First-principles data

DFT-r2SCAN gives Bi2B8O15 (P-1, triclinic) an electrons per atom (filled shells, O 2p) of 4.9 and a band centre from the valence band top (filled shells, O 2p) of -3.59 eV.
DFT-r2SCAN gives CaPt2Zn9 (I41/amd) an electrons per atom (filled shells, Pt 5d) of 9.4, a band centre from the Fermi level (filled shells, Pt 5d) of -3.57 eV, an electrons per atom (filled shells, Zn 3d) of 10 and a band centre from the Fermi level (filled shells, Zn 3d) of -7.57 eV.
DFT-r2SCAN gives Sc2Ru5ZnSi2 (P4/mbm, tetragonal) an electrons per atom (filled shells, Sc 3d) of 1.7, a band centre from the Fermi level (filled shells, Sc 3d) of -2.24 eV, an electrons per atom (filled shells, Ru 4d) of 7.6, a band centre from the Fermi level (filled shells, Ru 4d) of -2.37 eV, an electrons per atom (filled shells, Zn 3d) of 9.9 and a band centre from the Fermi level (filled shells, Zn 3d) of -6.90 eV.
r2SCAN+U+rVV10 gives Ag3Fe2Br8 (C2/m, monoclinic) an electrons per atom (filled shells, Ag 4d) of 9.9, a band centre from the valence band top (filled shells, Ag 4d) of -2.50 eV, an electrons per atom (filled shells, Fe 3d) of 6.2, a band centre from the valence band top (filled shells, Fe 3d) of -4.68 eV, an electrons per atom (filled shells, Br 4p) of 5.5 and a band centre from the valence band top (filled shells, Br 4p) of -2.55 eV.
r2SCAN+U gives Sr2Pb2YCu3O8 (Pmna, orthorhombic) an electrons per atom (filled shells, Pb 6s) of 1.7, a band centre from the valence band top (filled shells, Pb 6s) of -6.42 eV, an electrons per atom (filled shells, Pb 6p) of 1.3, a band centre from the valence band top (filled shells, Pb 6p) of -3.14 eV, an electrons per atom (filled shells, Y 4d) of 1.2 and a band centre from the valence band top (filled shells, Y 4d) of -3.56 eV.
DFT-r2SCAN predicts that Ba3(BO3)As (P63/mmc, hexagonal) has an electrons per atom (filled shells, Ba 5p) of 5.9, a band centre from the valence band top (filled shells, Ba 5p) of -12.98 eV, an electrons per atom (filled shells, B 2p) of 1.0, a band centre from the valence band top (filled shells, B 2p) of -5.77 eV, an electrons per atom (filled shells, As 4s) of 1.8 and a band centre from the valence band top (filled shells, As 4s) of -8.63 eV.
DFT-r2SCAN predicts that AuGe13Si17P (P1) has an electrons per atom (filled shells, Au 5d) of 9.5, a band centre from the Fermi level (filled shells, Au 5d) of -5.42 eV, an electrons per atom (filled shells, Ge 4s) of 1.3, a band centre from the Fermi level (filled shells, Ge 4s) of -9.48 eV, an electrons per atom (filled shells, Ge 4p) of 2.7 and a band centre from the Fermi level (filled shells, Ge 4p) of -3.91 eV.
r2SCAN+U predicts that CrSnAsO6 (P42nm) has an electrons per atom (filled shells, As 4s) of 0.7, a band centre from the valence band top (filled shells, As 4s) of -10.45 eV, an electrons per atom (filled shells, As 4p) of 1.2, a band centre from the valence band top (filled shells, As 4p) of -6.38 eV, an electrons per atom (filled shells, O 2p) of 5.0 and a band centre from the valence band top (filled shells, O 2p) of -3.53 eV.
r2SCAN+rVV10 predicts that C12H20Cl2ORuS (P-1, triclinic) has an electrons per atom (filled shells, O 2p) of 4.8, a band centre from the valence band top (filled shells, O 2p) of -3.52 eV, an electrons per atom (filled shells, S 3p) of 2.4, a band centre from the valence band top (filled shells, S 3p) of -6.41 eV, an electrons per atom (filled shells, Cl 3p) of 5.5 and a band centre from the valence band top (filled shells, Cl 3p) of -2.08 eV.
r2SCAN+rVV10 gives NdTeO3Br (P4/nmm, tetragonal) an electrons per atom (filled shells, Br 4p) of 5.4, a band centre from the valence band top (filled shells, Br 4p) of -2.22 eV, an electrons per atom (filled shells, O 2p) of 4.9 and a band centre from the valence band top (filled shells, O 2p) of -3.19 eV.
r2SCAN+U gives pyrochlore Tm2Mn2O7 an electrons per atom (filled shells, Tm 5d) of 1.1, a band centre from the valence band top (filled shells, Tm 5d) of -3.03 eV, an electrons per atom (filled shells, Mn 3d) of 4.7, a band centre from the valence band top (filled shells, Mn 3d) of -3.63 eV, an electrons per atom (filled shells, O 2p) of 4.9 and a band centre from the valence band top (filled shells, O 2p) of -2.43 eV.
DFT-r2SCAN gives Pt3Al2 (I4/mmm, tetragonal) an electrons per atom (filled shells, Pt 5d) of 9.1, a band centre from the Fermi level (filled shells, Pt 5d) of -3.86 eV, an electrons per atom (filled shells, Al 3p) of 2.2 and a band centre from the Fermi level (filled shells, Al 3p) of -5.17 eV.